DFT results

r2SCAN+rVV10 run on TiMnIrSn (F-43m) finished: conduction-band effective mass = 0.66 m_0